DFT results

With r2SCAN+U, we obtain for murdochite-type Ni6MnO8 (at T = 300 K) a frequency at which the normalised accumulated lattice thermal conductivity reaches 50% of 65 cm^-1 and a frequency at which the normalised accumulated lattice thermal conductivity reaches 90% of 179 cm^-1.
Calculations on Cr3 Pt1 (Pm-3n, cubic) (at T = 600 K) with r2SCAN yield a frequency at which the normalised accumulated lattice thermal conductivity reaches 50% of 71 cm^-1 and a frequency at which the normalised accumulated lattice thermal conductivity reaches 90% of 226 cm^-1.
Calculations on Nb3Rh (Pm-3n) (at 600 K) with r2SCAN yield a frequency at which the normalised accumulated lattice thermal conductivity reaches 50% of 113 cm^-1 and a frequency at which the normalised accumulated lattice thermal conductivity reaches 90% of 195 cm^-1.
Calculations on Sr3Ga3TaSi2O14 (P321) (at 600 K) with r2SCAN yield a frequency at which the normalised accumulated lattice thermal conductivity reaches 50% of 53 cm^-1 and a frequency at which the normalised accumulated lattice thermal conductivity reaches 90% of 294 cm^-1.
Calculations on As1 Au1 Si1 (C2, monoclinic) (at T = 600 K) with r2SCAN yield a frequency at which the normalised accumulated lattice thermal conductivity reaches 50% of 45 cm^-1 and a frequency at which the normalised accumulated lattice thermal conductivity reaches 90% of 85 cm^-1.
With r2SCAN, we obtain for Al1 As2 Li3 Mo2 O14 (P-1, triclinic) (at T = 300 K) a frequency at which the normalised accumulated lattice thermal conductivity reaches 50% of 71 cm^-1 and a frequency at which the normalised accumulated lattice thermal conductivity reaches 90% of 396 cm^-1.
With r2SCAN, we obtain for Al2 Ca2 O5 (Fmmm, orthorhombic) (at T = 300 K) a frequency at which the normalised accumulated lattice thermal conductivity reaches 50% of 77 cm^-1 and a frequency at which the normalised accumulated lattice thermal conductivity reaches 90% of 453 cm^-1.
Calculations on Ba1 Ga4 O7 (Pmn2_1, orthorhombic) (at T = 300 K) with r2SCAN yield a frequency at which the normalised accumulated lattice thermal conductivity reaches 50% of 53 cm^-1 and a frequency at which the normalised accumulated lattice thermal conductivity reaches 90% of 294 cm^-1.
With r2SCAN+U, we obtain for Cd1 Mn2 O4 (I4_1/amd, tetragonal) (at T = 600 K) a frequency at which the normalised accumulated lattice thermal conductivity reaches 50% of 70 cm^-1 and a frequency at which the normalised accumulated lattice thermal conductivity reaches 90% of 335 cm^-1.
With r2SCAN, we obtain for Zn4Be3Si3O12S (P-43n) (at 600 K) a frequency at which the normalised accumulated lattice thermal conductivity reaches 50% of 58 cm^-1 and a frequency at which the normalised accumulated lattice thermal conductivity reaches 90% of 105 cm^-1.
With r2SCAN, we obtain for Mg2SnO4 (Pbam) (at 600 K) a frequency at which the normalised accumulated lattice thermal conductivity reaches 50% of 99 cm^-1 and a frequency at which the normalised accumulated lattice thermal conductivity reaches 90% of 339 cm^-1.
With r2SCAN, we obtain for double perovskite Ca2AlTaO6 (at T = 300 K) a frequency at which the normalised accumulated lattice thermal conductivity reaches 50% of 80 cm^-1 and a frequency at which the normalised accumulated lattice thermal conductivity reaches 90% of 304 cm^-1.
With r2SCAN, we obtain for Be2Sn2As3P (C2) (at 600 K) a frequency at which the normalised accumulated lattice thermal conductivity reaches 50% of 47 cm^-1 and a frequency at which the normalised accumulated lattice thermal conductivity reaches 90% of 91 cm^-1.
Calculations on As1 Ga1 Ge1 Se1 (P3m1, trigonal) (at T = 600 K) with r2SCAN+rVV10 yield a frequency at which the normalised accumulated lattice thermal conductivity reaches 50% of 54 cm^-1 and a frequency at which the normalised accumulated lattice thermal conductivity reaches 90% of 110 cm^-1.
With r2SCAN, we obtain for N2 O3 Ti3 (Cmcm, orthorhombic) (at T = 300 K) a frequency at which the normalised accumulated lattice thermal conductivity reaches 50% of 79 cm^-1 and a frequency at which the normalised accumulated lattice thermal conductivity reaches 90% of 252 cm^-1.
Calculations on Au1 K1 O1 (I4/mmm, tetragonal) (at T = 300 K) with r2SCAN yield a frequency at which the normalised accumulated lattice thermal conductivity reaches 50% of 27 cm^-1 and a frequency at which the normalised accumulated lattice thermal conductivity reaches 90% of 77 cm^-1.
Calculations on Ba1 O2 Zn1 (Cmcm, orthorhombic) (at T = 600 K) with r2SCAN yield a frequency at which the normalised accumulated lattice thermal conductivity reaches 50% of 55 cm^-1 and a frequency at which the normalised accumulated lattice thermal conductivity reaches 90% of 212 cm^-1.
Calculations on Al1 Na1 P3 Sr2 (C2/m, monoclinic) (at T = 300 K) with r2SCAN yield a frequency at which the normalised accumulated lattice thermal conductivity reaches 50% of 36 cm^-1 and a frequency at which the normalised accumulated lattice thermal conductivity reaches 90% of 182 cm^-1.
Calculations on Bi2 Ca1 Mn2 (P2_1/m, monoclinic) (at T = 300 K) with r2SCAN yield a frequency at which the normalised accumulated lattice thermal conductivity reaches 50% of 31 cm^-1 and a frequency at which the normalised accumulated lattice thermal conductivity reaches 90% of 58 cm^-1.
Calculations on Cl3 Cu3 H6 O6 Y1 (P-3m1, trigonal) (at T = 300 K) with r2SCAN yield a frequency at which the normalised accumulated lattice thermal conductivity reaches 50% of 52 cm^-1 and a frequency at which the normalised accumulated lattice thermal conductivity reaches 90% of 210 cm^-1.
With r2SCAN+rVV10, we obtain for ThTe3 (P21/m) (at 600 K) a frequency at which the normalised accumulated lattice thermal conductivity reaches 50% of 27 cm^-1 and a frequency at which the normalised accumulated lattice thermal conductivity reaches 90% of 68 cm^-1.
With r2SCAN, we obtain for Mg3MoN4 (C2/m) (at 300 K) a frequency at which the normalised accumulated lattice thermal conductivity reaches 50% of 78 cm^-1 and a frequency at which the normalised accumulated lattice thermal conductivity reaches 90% of 172 cm^-1.
With r2SCAN, we obtain for Cr3 Ga1 Hf1 Se8 (R3m, rhombohedral) (at T = 600 K) a frequency at which the normalised accumulated lattice thermal conductivity reaches 50% of 33 cm^-1 and a frequency at which the normalised accumulated lattice thermal conductivity reaches 90% of 75 cm^-1.
Calculations on Ba1 Se2 (C2/c, monoclinic) (at T = 300 K) with r2SCAN+rVV10 yield a frequency at which the normalised accumulated lattice thermal conductivity reaches 50% of 36 cm^-1 and a frequency at which the normalised accumulated lattice thermal conductivity reaches 90% of 84 cm^-1.
Calculations on Cr1 S3 Sc1 (R-3, rhombohedral) (at T = 300 K) with r2SCAN yield a frequency at which the normalised accumulated lattice thermal conductivity reaches 50% of 74 cm^-1 and a frequency at which the normalised accumulated lattice thermal conductivity reaches 90% of 191 cm^-1.
With r2SCAN, we obtain for francisite-type YCu3O2(SeO3)2Cl (at T = 300 K) a frequency at which the normalised accumulated lattice thermal conductivity reaches 50% of 122 cm^-1 and a frequency at which the normalised accumulated lattice thermal conductivity reaches 90% of 333 cm^-1.
Calculations on HfZrS6 (Pm) (at 300 K) with r2SCAN+rVV10 yield a frequency at which the normalised accumulated lattice thermal conductivity reaches 50% of 57 cm^-1 and a frequency at which the normalised accumulated lattice thermal conductivity reaches 90% of 142 cm^-1.
With r2SCAN, we obtain for Al1 B6 Bi1 O18 Sr6 (R-3, rhombohedral) (at T = 300 K) a frequency at which the normalised accumulated lattice thermal conductivity reaches 50% of 50 cm^-1 and a frequency at which the normalised accumulated lattice thermal conductivity reaches 90% of 157 cm^-1.
Calculations on MgRuSbO6 (P42nm) (at 600 K) with r2SCAN yield a frequency at which the normalised accumulated lattice thermal conductivity reaches 50% of 80 cm^-1 and a frequency at which the normalised accumulated lattice thermal conductivity reaches 90% of 193 cm^-1.
With r2SCAN+rVV10, we obtain for F1 Rh1 Se1 (C2/m, monoclinic) (at T = 600 K) a frequency at which the normalised accumulated lattice thermal conductivity reaches 50% of 72 cm^-1 and a frequency at which the normalised accumulated lattice thermal conductivity reaches 90% of 145 cm^-1.
Calculations on PbSb2O6 (P-31m) (at 300 K) with r2SCAN yield a frequency at which the normalised accumulated lattice thermal conductivity reaches 50% of 96 cm^-1 and a frequency at which the normalised accumulated lattice thermal conductivity reaches 90% of 301 cm^-1.
With r2SCAN+U, we obtain for InWO4 (Cmmm) (at 300 K) a frequency at which the normalised accumulated lattice thermal conductivity reaches 50% of 90 cm^-1 and a frequency at which the normalised accumulated lattice thermal conductivity reaches 90% of 217 cm^-1.